compound; space group; theory; calculated bandgap energy [eV]
Al2PbSe2S2; Cccm; HSEsol; 2.96
La2NiIrO6; P21/c; r2SCAN+U; 0.13
Hg5Cd5Te2Se2S6; I-4; HSE06; 0.89
AcNaS2; R-3m; r2SCAN; 3.16